monoclinic Mg15Rh3CuHg2 (space group C2/m) by SOGGA => electronic density of states near the Fermi level (within about 0.4 eV) 0.433 states/eV per atom, enthalpy of mixing ΔH_mix from the P4/mmm end members Mg5RhCu and Mg5RhHg 2.784 meV atom⁻¹
triclinic Cu3Nb2O8 (space group P-1), substitutional Ba on the Nb site, 1 in 4 by GGA-PBEsol (remark: not the ground state; doubtful: two programs disagree under PBEsol) => electronic density of states near the Fermi level (within about 0.4 eV) 0.328 states/eV per atom, total spin magnetic moment of the cell 1.021 μB
monoclinic ZrTa2C3 (space group C2/c) by GGA-PBEsol => electronic density of states near the Fermi level (within about 0.4 eV) 0.285 states/eV per atom
Mo3Re2S10 (space group Cm), neutral Mo vacancy (site 1 of 3), 30-atom cell by rVV10 (remark: doubtful: the average over energy may be far from the value at the Fermi level itself, and can even change the other way) => electronic density of states near the Fermi level (within about 0.4 eV) 0.316 states/eV per atom
trigonal Mo3VS5Se3 (space group P3m1), neutral S-on-Mo antisite (site 1 of 3), 36-atom cell by rVV10 => electronic density of states near the Fermi level (within about 0.4 eV) 0.275 states/eV per atom, spin polarization near the Fermi level -15.82 %, total spin magnetic moment of the cell 2.476 μB, highest spin moment of any atom 0.750 μB
cubic AuZnGe (space group F-43m), substitutional Cd on the Au site, 1 in 8 by r²SCAN => electronic density of states near the Fermi level (within about 0.4 eV) 0.269 states/eV per atom
trigonal Sr3ZrAl2O9 (space group P-3m1), substitutional Sn on the Al site, 1 in 4 by r2SCAN+SOC => electronic density of states near the Fermi level (within about 0.4 eV) 0.500 states/eV per atom
orthorhombic Ca2PtAu (space group Amm2), substitutional Pd on the Pt site, 1 in 6 by OFR2 => electronic density of states near the Fermi level (within about 0.4 eV) 0.378 states/eV per atom
SrHf14Si9 (space group P1), far pair by SCAN+rVV10 => electronic density of states near the Fermi level (within about 0.4 eV) 0.506 states/eV per atom
tetragonal SrPdSn3 (space group I4mm) by HSE => electronic density of states near the Fermi level (within about 0.4 eV) 0.272 states/eV per atom
tetragonal MgCu4Zn3 (space group P4/mmm), substitutional Ga on the Zn site (site 3 of 3), 1 in 12 by BEEF-vdW => electronic density of states near the Fermi level (within about 0.4 eV) 0.251 states/eV per atom
V5Mo3 (space group P4/mmm) by vdW-DF3-opt1 => electronic density of states near the Fermi level (within about 0.4 eV) 1.106 states/eV per atom
PdNiGe (space group P4/nmm) by r2SCAN+SOC => electronic density of states near the Fermi level (within about 0.4 eV) 0.208 states/eV per atom
Nb3Si2 (space group P4/mbm), Rh substituting for Si, 1 in 12 by r²SCAN => electronic density of states near the Fermi level (within about 0.4 eV) 0.476 states/eV per atom
CaRh2GaGe (space group I4mm), neutral Ca vacancy, 25-atom cell by r²SCAN => electronic density of states near the Fermi level (within about 0.4 eV) 0.398 states/eV per atom
monoclinic Pd8Cu3 (space group C2/m), substitutional Co on the Cu site (next to 1 Cu and 11 Pd), 1 in 9 by HSE => electronic density of states near the Fermi level (within about 0.4 eV) 0.479 states/eV per atom, spin polarization near the Fermi level -46.20 %, total spin magnetic moment of the cell 8.799 μB, highest spin moment of any atom 2.570 μB
hexagonal Ru2B3 (space group P63/mmc), substitutional Fe on the Ru site, 1 in 16 by r2SCAN+rVV10 => electronic density of states near the Fermi level (within about 0.4 eV) 0.211 states/eV per atom
tetragonal MgLaPtGe2 (space group I-4m2), neutral La-on-Mg antisite, 25-atom cell by HSEsol => electronic density of states near the Fermi level (within about 0.4 eV) 0.222 states/eV per atom
rhombohedral MnGa4 (space group R-3m), substitutional Ge on the Mn site, 1 in 6 by HISS => electronic density of states near the Fermi level (within about 0.4 eV) 0.282 states/eV per atom, spin polarization near the Fermi level 1.86 %, total spin magnetic moment of the cell 2.301 μB, highest spin moment of any atom 3.260 μB
tetragonal MgCoNi2C (space group P4/mmm), neutral Co vacancy, 30-atom cell by HSE => electronic density of states near the Fermi level (within about 0.4 eV) 0.276 states/eV per atom
tetragonal NdGa6 (space group P4/nbm) by TASK => electronic density of states near the Fermi level (within about 0.4 eV) 0.435 states/eV per atom, spin polarization near the Fermi level 48.07 %, highest spin moment of any atom 3.232 μB
rhombohedral Yb9Si14Ge (space group R3) by r2SCAN+SOC => electronic density of states near the Fermi level (within about 0.4 eV) 3.538 states/eV per atom
trigonal Ba3Ru2BiO9 (space group P-3m1), neutral Ru vacancy, 30-atom cell by optB86b-vdW => electronic density of states near the Fermi level (within about 0.4 eV) 0.569 states/eV per atom
La2Ni3MnGe4 (space group P-4m2), As substituting for Ge (site 1 of 3), 1 in 16 by r2SCAN+rVV10 => electronic density of states near the Fermi level (within about 0.4 eV) 0.526 states/eV per atom, spin polarization near the Fermi level 4.22 %, total spin magnetic moment of the cell 13.95 μB, highest spin moment of any atom 3.774 μB
trigonal TaPt3Se8 (space group P-3m1), substitutional P on the Se site (site 2 of 4), 1 in 24 by r2SCAN+D3(BJ) => electronic density of states near the Fermi level (within about 0.4 eV) 0.278 states/eV per atom
hexagonal TiO (space group P-62m), substitutional Ir on the Ti site (6-fold site), 1 in 18 by GGA-PBEsol => electronic density of states near the Fermi level (within about 0.4 eV) 0.217 states/eV per atom
trigonal ZrOsAs (space group P31m) by r²SCAN (remark: doubtful: the cell's symmetry or starting geometry may have kept it from a lower structure) => electronic density of states near the Fermi level (within about 0.4 eV) 0.458 states/eV per atom
LaPdGeP (space group P4/nmm), neutral La vacancy, 32-atom cell by rMS-RPBEl => electronic density of states near the Fermi level (within about 0.4 eV) 0.502 states/eV per atom
orthorhombic MoAlB4 (space group Immm), substitutional C on the B site, 1 in 16 by r²SCAN => electronic density of states near the Fermi level (within about 0.4 eV) 0.267 states/eV per atom
Ag2AuCu5 (space group Cmmm) by PBEsol+D3(BJ) => electronic density of states near the Fermi level (within about 0.4 eV) 0.276 states/eV per atom
monoclinic Ti5Ru8Al3 (space group P2/m), substitutional Zn on the Al site (site 2 of 2), 1 in 6 by r2SCAN+SOC => electronic density of states near the Fermi level (within about 0.4 eV) 0.439 states/eV per atom
Hf2ZrC3 (space group P-3m1), neutral C vacancy (site 3 of 4), 36-atom cell by r²SCAN => electronic density of states near the Fermi level (within about 0.4 eV) 0.126 states/eV per atom